Computed values

Calculations on gaseous W(C2HF6P)(CO)5 (C2HF6P has SMILES FC(F)(F)PC(F)(F)F) (from the crystal with space group P-1, 2 formula units per primitive cell) with rev-vdW-DF2 yield a lowest harmonic wavenumber of 5 cm-1.